First-principles data

r2SCAN on rescaled PBEsol geometries predicts that a free-standing 0.45 nm thick (111) film of Pt [Fm-3m] (2 atomic layers) has an electronic density of states at the Fermi energy, N(EF) of 1.96 states/(eV atom).

r2SCAN gives a free-standing (111) nanofilm (thickness 1.89 nm) of cubic Al3Sc [#221] (8-atomic-layer slab, ordered H adsorption on the top side at a coverage of 3.5 × 10¹⁴ atoms/cm²) a DOS at EF per conductor atom of 0.303 states/(eV atom).